Calculations on cyclo[C(CH2)CHCHCHCH] adsorbed on Al-terminated D0₂₃-ZrAl3(110) with rev-vdW-DF2 yield a ΔZPVE on adsorption of 0 eV, a Bader net charge Q_ads of -1.35 e, an adsorption-induced work function change at a coverage of one adsorbate per 1.47 nm² of -0.16 eV and an upper end of the adsorbate's harmonic vibrational spectrum of 3131 cm-1.
With rev-vdW-DF2, we obtain for Al(N(CH3)2)2(iPr-amd) adsorbed on Al-terminated Ni2Al3(10-11) (iPr-amd: N,N'-diisopropylacetamidinate) a ΔZPVE on adsorption of 0.09 eV, a Bader net charge Q_ads of -0.75 e, an adsorption-induced work function change at a coverage of one adsorbate per 1.93 nm² of -0.93 eV and an upper end of the adsorbate's harmonic vibrational spectrum of 3064 cm-1.